Calculated properties

According to r²SCAN+rVV10 shifted to the HSE06 gap, CsLaIn₂Br₆ (R3, #146) has a static index of refraction (electronic only) of 1.94, a high-frequency dielectric constant ε∞ of 3.75, an index of refraction n for 589 nm light of 2.01, a birefringence in the long-wavelength limit of 0.024, a birefringence (λ = 589 nm) of 0.029 and a reciprocal dispersive power of 17.
According to DFT (r2SCAN), CsEr₂Cu₃S₅ (Cmcm, #63) has an average partial charge on cesium by Bader partitioning of 0.79 e, an average partial charge on erbium by Bader partitioning of 1.93 e, an average partial charge on copper by Bader partitioning of 0.46 e and an average partial charge on sulfur by Bader partitioning of -1.21 e.
According to DFT (r2SCAN), Hf₂In (P6₃/mmc, #194) has a V/N of 21.6 Å^3/atom.
At the hybrid DFT (HSE06) level, GdCuOSe (P4/nmm) shows a computed lowest direct bandgap of 2.45 eV.
At the DFT (r2SCAN) level, Ti₃Ir₄In (P4/mmm, #123) shows a CIE L* of 79, an a* (CIELAB colour) of -3, a color parameter b* of -3 and a chroma C* of 5.
At the DFT (r2SCAN) level, YMgAu (P6̄2m, #189) shows a CIE L* of 84, an a* (CIELAB colour) of -4, a color parameter b* of 7 and a chroma C* of 8.
According to r²SCAN + spin-orbit coupling, CsLiThTe₃ (Cmcm, #63) has a valence-band spin splitting of 0.00 meV, a valence-band linear Rashba/Dresselhaus spin-splitting coefficient of 0.00 eV Å, an energy separation of the spin-split conduction bands of 0.00 meV and a linear spin-splitting coefficient of the conduction band of 0.00 eV Å.
According to r²SCAN+U, Sr2LaV3O9 (C2/m) has a stiffness coefficient c11 of 340 GPa, a stiffness coefficient c12 of 115 GPa, a stiffness coefficient c13 of 119 GPa, a stiffness coefficient c22 of 325 GPa, a stiffness coefficient c23 of 104 GPa and a stiffness coefficient c33 of 329 GPa.